First-principles data

| formula | space group | theory | result |
|---|---|---|---|
| Mg₃Ni₈Sn | R3m | r2SCAN | V/N 13.0 Å³ per atom |
| Hf2ZrIr | Cmcm | r2SCAN | abs(CQ) for Zr 38.7 MHz; Zr NQR frequency ν_NQR (highest line) 10.7 MHz |